Computed values

a CuInP2S6-type monolayer of CuYP2S6, in a form with no polar shift, on the polar form's lattice by DFT-PBEsol (remark: not checked against measurements) -> energy relative to the polar form 144.36 meV per 10-atom cell